Simulation summary

Calculations on BaAl3 (Cmcm) with r²SCAN yield a formation enthalpy of -0.25 eV per atom.

With GGA-PBEsol, we obtain for 0.5 µm of InP, doped to 1e15 cm⁻³ an energy relative to the phase-separated binaries of 0.0 meV/atom.

With r²SCAN, we obtain for the (10-14) face of rhombohedral Pt₃Ba (R-3m) a surface energy γ of 1.13 J/m^2.

Calculations on SiC: 4H-SiC with 1 B, 2 C and 1 N added, and 1 Si removed, in charge state +1, structure 5489c9 with PBEsol yield a total energy change from the initial state of 0.16 eV.

Calculations on SiO2: α-quartz with 3 O added, in charge state −2, structure dc149e with PBEsol yield a total energy change from the initial state of -1.05 eV.

With PBEsol against the same mixture, we obtain for monoclinic IrB₃S₃ (Cm) (compare: mixture) an E(compound) − E(competing-phase mixture) in PBEsol of 54 meV/atom.

Calculations on Na3ErCl6 (P-31c) with r²SCAN+rVV10 yield a formation enthalpy of -2.37 eV per atom.

With r²SCAN+rVV10, we obtain for tetragonal Ag₂BaGeS₄ (I-42m) a formation enthalpy of -0.93 eV per atom.

With HSE, we obtain for monoclinic Al₅AgS₈ (C2) a computed minimum direct band gap of 2.94 eV.

Calculations on Dy-124 (Cu₄DyBa₂O₈) with r²SCAN yield a mean atomic volume of 13.4 Å^3/atom.

With PBE, we obtain for the Pd/Ir(111) surface a center of the d band of -2.28 eV, a lowest second-layer exchange energy of 0.58 eV, an energy of adsorbed OH above the scaling-relation value of 0.02 eV and an overpotential for the oxygen reduction reaction of 0.857 V.

Calculations on orthorhombic ZnBaBr₄ (P2₁2₁2₁) with r²SCAN+rVV10 yield a mass per unit volume of 4.34 g/cm^3, a ΔE vs. competing phases of 15 meV/atom and a cohesive energy Ec of 3.41 eV per atom.